DFT results

formula & symmetry & system & measured & method & remark & magnetic moment [μB/atom] \\
\hline
PtVSSe$_3$ & #156 & [1-100]–[0001] shear strain: +1.5% & - & PBEsol & - & 0.21 \\
Co$_2$Cr$_2$K$_3$O$_8$ & #59 & - & - & PBE+U & - & 0.00 \\
RhFeSc & #74 & biaxial ε$_∥$ = -1.5%, (001) plane & - & PBE & - & 0.66 \\
Cr$_3$InO$_4$Cl$_4$ & - & two-dimensional structure & - & HSE06 & - & 0.75 \\
cobalt chloride & #12 & - & - & r2SCAN+rVV10 & - & 0.00 \\
Cr$_8$Zn$_3$FeO$_{16}$ & #25 & - & - & PBE+U & - & 0.14 \\
VScSi & #62 & - & - & PBE & - & 0.00 \\
AgMn3F10 & Fddd & - & - & r²SCAN & - & 0.86 \\
SnVS$_4$ & #164 & ε_[1-100] = -0.5%, uniaxial & - & optB88-vdW & - & 0.17 \\
nickel phosphorus trisulfide & #12 & - & - & MS2 & - & 0.00 \\
Co & Fm-3m & - & saturation moment per atom = 1.7 μB (fcc, approximate value) & RPBE & - & 1.69 \\
Ga$_4$Fe$_6$Li & #166 & biaxial ε$_∥$ = -3%, (0001) plane & - & PW91 & - & 1.01 \\
NiCoMn$_2$Ge$_2$ & #187 & biaxial ε$_∥$ = -1%, (0001) plane & - & rev-vdW-DF2 & - & 0.93 \\
VZr$_2$N$_3$ & #12 & - & - & PBE & - & 0.00 \\
lithium manganese oxide & #74 & - & - & HSE03 & not the ground state & 1.00 \\
LiMn3F7 & C2/c & - & - & PBE+U & - & 0.00 \\